First-principles data

Compound, Case, Method, Remark, Result
Ni6 cluster adsorbed on clean alpha-Al2O3(0001), "lowest-lying isomer found, unreacted with the support", DFT (PBEsol), the same calculation in r2SCAN+rVV10 missed its lab check; the flat form isn't level, binding energy per atom relative to isolated adatoms (positive = bound) 1.82 eV; E_(N−1) + E_1 − E_N (adsorbed clusters and isolated adatom) 2.47 eV; formation energy per atom with respect to bulk metal 1.66 eV; E_b = (E_slab + n E_atom − E_cluster/slab)/n 3.80 eV; energy required to break up into separate 4- and 2-atom clusters on the surface 2.53 eV; energy required to break up into separate 3- and 3-atom clusters on the surface 3.07 eV
a 5-atom Bi cluster on bare monoclinic HfO2(-111), "lowest form found, unreacted with the surface", rev-vdW-DF2, the same calculation in r2SCAN+rVV10 missed its lab check, binding energy per atom relative to isolated adatoms (positive = bound) 1.32 eV; E_(N−1) + E_1 − E_N (adsorbed clusters and isolated adatom) 0.88 eV; E_b = (E_slab + n E_atom − E_cluster/slab)/n 2.39 eV; energy required to break up into separate 3- and 2-atom clusters on the surface 0.99 eV
Co cluster with 5 atoms on Cu(100), "lowest-lying isomer found, unreacted with the support", RPBE, the same calculation in r2SCAN+rVV10 missed its lab check, binding energy per atom relative to isolated adatoms (positive = bound) 0.73 eV; E_(N−1) + E_1 − E_N (adsorbed clusters and isolated adatom) 0.90 eV; formation energy per atom with respect to bulk metal 1.01 eV; E_b = (E_slab + n E_atom − E_cluster/slab)/n 3.34 eV; energy required to break up into separate 3- and 2-atom clusters on the surface 1.52 eV
"4-atom In cluster on Ru(0001), with a full layer of H in fcc hollows", "lowest-lying isomer found, unreacted with the support", RPBE, the same calculation in r2SCAN+rVV10 missed its lab check, binding energy per atom relative to isolated adatoms (positive = bound) -0.05 eV; E_(N−1) + E_1 − E_N (adsorbed clusters and isolated adatom) -0.09 eV; E_b = (E_slab + n E_atom − E_cluster/slab)/n 1.85 eV; energy required to break up into separate 2- and 2-atom clusters on the surface -0.05 eV
"a 3-atom Mn cluster on TiN(111), with a full layer of NH in the places of the next N", "lowest form found, unreacted with the surface", DFT (PBEsol), the same calculation in r2SCAN+rVV10 missed its lab check; rests on an intact structure that is metastable against reacting with the surface; its magnetic state differs between methods; an idealized termination, binding energy per atom relative to isolated adatoms (positive = bound) 0.45 eV; E_b = (E_slab + n E_atom − E_cluster/slab)/n 3.36 eV
a 2-atom Rh cluster on Pt(111), "lowest form found, unreacted with the surface", r2SCAN+rVV10, this method missed its lab check; includes a change of the slab's own moment; the program warned about an electronic state, binding energy per atom relative to isolated adatoms (positive = bound) 0.35 eV; E_(N−1) + E_1 − E_N (adsorbed clusters and isolated adatom) 0.71 eV
"2-atom tungsten cluster on the (110) surface of silicon, each top Si atom capped by one H", "most stable isomer identified, with any surface reaction", rev-vdW-DF2, "the same calculation in r2SCAN+rVV10 missed its lab check; it reacts with the surface, and a lower structure may well be missing", binding energy per atom relative to isolated adatoms (positive = bound) 0.28 eV; formation energy per atom with respect to bulk metal 3.09 eV; E_b = (E_slab + n E_atom − E_cluster/slab)/n 5.64 eV
4-atom Co nucleus on low-cristobalite SiO2(101) covered with 4.9 Si-CH3 moieties per nm², "lowest-lying isomer found, unreacted with the support", DFT (PBEsol), the same calculation in r2SCAN+rVV10 missed its lab check; rests on an intact structure that is metastable against reacting with the surface, binding energy per atom relative to isolated adatoms (positive = bound) 2.40 eV; formation energy per atom with respect to bulk metal 2.97 eV; E_b = (E_slab + n E_atom − E_cluster/slab)/n 2.85 eV; energy required to break up into separate 2- and 2-atom clusters on the surface 3.49 eV